Calculated properties

r2SCAN+rVV10 shifted to the HSE06 gap run on Cu₃S₈Ta₂Tl₃ [#5] finished: static index of refraction (electronic only) = 2.56, ε_∞ = 6.57, RI at 589 nm = 2.76, optical birefringence (λ → ∞) = 0.113, birefringence at a wavelength of 589 nm = 0.141, constringence = 9.4
r2SCAN shifted to the HSE06 gap run on NaSr3TaS6 [R-3c] finished: static index of refraction (electronic only) = 2.53, ε_∞ = 6.39, RI at 589 nm = 3.04, optical birefringence (λ → ∞) = 0.087, birefringence at a wavelength of 589 nm = 0.317, direct optical absorption onset E_onset at 1 μm⁻¹ = 2.20 eV
r2SCAN+rVV10 shifted to the HSE06 gap run on Pb₂Se₃Sr [#71] finished: static index of refraction (electronic only) = 3.21, ε_∞ = 10.3, RI at 589 nm = 4.25, optical birefringence (λ → ∞) = 0.297, birefringence at a wavelength of 589 nm = 1.413, direct optical absorption onset E_onset at 1 μm⁻¹ = 1.97 eV
r2SCAN+rVV10 shifted to the HSE06 gap run on Rb₂Se₃Ti [#63] finished: static index of refraction (electronic only) = 2.39, ε_∞ = 5.70, RI at 589 nm = 2.34, optical birefringence (λ → ∞) = 0.439, birefringence at a wavelength of 589 nm = 0.461, direct optical absorption onset E_onset at 1 μm⁻¹ = 1.66 eV
r2SCAN+U+rVV10 shifted to the HSE06 gap run on Br₆CsNa₂Ti [#1] finished: static index of refraction (electronic only) = 1.79, ε_∞ = 3.22, RI at 589 nm = 1.84, optical birefringence (λ → ∞) = 0.026, birefringence at a wavelength of 589 nm = 0.035, direct optical absorption onset E_onset at 1 μm⁻¹ = 2.84 eV
r2SCAN shifted to the HSE06 gap run on BaO₇P₂Rb₂ [#155] finished: static index of refraction (electronic only) = 1.54, ε_∞ = 2.38, RI at 589 nm = 1.55, optical birefringence (λ → ∞) = 0.014, birefringence at a wavelength of 589 nm = 0.014, constringence = 72
r2SCAN shifted to the HSE06 gap run on jadarite B₃HLiNaO₈Si finished: static index of refraction (electronic only) = 1.54, ε_∞ = 2.37, RI at 589 nm = 1.55, optical birefringence (λ → ∞) = 0.053, birefringence at a wavelength of 589 nm = 0.054, constringence = 89
r2SCAN+U shifted to the HSE06 gap run on K₂MnO₈Si₃ [#1] finished: static index of refraction (electronic only) = 1.56, ε_∞ = 2.44, RI at 589 nm = 1.58, optical birefringence (λ → ∞) = 0.012, birefringence at a wavelength of 589 nm = 0.013, constringence = 62
r2SCAN shifted to the HSE06 gap run on NpO₈Pr₂Rh [#2] finished: static index of refraction (electronic only) = 2.33, ε_∞ = 5.42, RI at 589 nm = 2.25, optical birefringence (λ → ∞) = 0.334, birefringence at a wavelength of 589 nm = 0.621, direct optical absorption onset E_onset at 1 μm⁻¹ = 1.69 eV
r2SCAN shifted to the HSE06 gap + spin-orbit coupling run on lead tetrafluoroberyllate (PbBeF₄) [#141] finished: static index of refraction (electronic only) = 1.61, ε_∞ = 2.60, RI at 589 nm = 1.63, optical birefringence (λ → ∞) = 0.032, birefringence at a wavelength of 589 nm = 0.033, constringence = 43; vs expt.: PbBeF4 (phase not stated): refractive index 1.62 (at 589 nm, greatest principal value)
r2SCAN+rVV10 shifted to the HSE06 gap run on elpasolite Cl₆Cs₂DyNa (remark: 4f levels left out) finished: static index of refraction (electronic only) = 1.68, ε_∞ = 2.81, RI at 589 nm = 1.70, constringence = 46, direct optical absorption onset E_onset at 1 μm⁻¹ = 6.77 eV, theoretical absorption onset energy minus bandgap = 0.17 eV
r2SCAN shifted to the HSE06 gap + spin-orbit coupling run on BiK₃La₂S₆ [#12] finished: static index of refraction (electronic only) = 2.34, ε_∞ = 5.49, RI at 589 nm = 2.53, optical birefringence (λ → ∞) = 0.170, birefringence at a wavelength of 589 nm = 0.229, constringence = 8.5
r2SCAN shifted to the HSE06 gap run on BiF₅Pb [#1] finished: static index of refraction (electronic only) = 1.83, ε_∞ = 3.35, RI at 589 nm = 1.86, optical birefringence (λ → ∞) = 0.028, birefringence at a wavelength of 589 nm = 0.031, constringence = 39
r2SCAN+rVV10 shifted to the HSE06 gap run on Br₅CsPbTl₂ [#71] finished: static index of refraction (electronic only) = 2.06, ε_∞ = 4.25, RI at 589 nm = 2.19, optical birefringence (λ → ∞) = 0.100, birefringence at a wavelength of 589 nm = 0.117, constringence = 11
r2SCAN+rVV10 shifted to the HSE06 gap run on RbSbSr [#62] finished: static index of refraction (electronic only) = 2.52, ε_∞ = 6.33, RI at 589 nm = 3.06, optical birefringence (λ → ∞) = 0.028, birefringence at a wavelength of 589 nm = 0.139, direct optical absorption onset E_onset at 1 μm⁻¹ = 2.20 eV
r2SCAN+rVV10 shifted to the HSE06 gap run on HgKPS₄ [#11] finished: static index of refraction (electronic only) = 2.27, ε_∞ = 5.13, RI at 589 nm = 2.40, optical birefringence (λ → ∞) = 0.206, birefringence at a wavelength of 589 nm = 0.247, direct optical absorption onset E_onset at 1 μm⁻¹ = 2.52 eV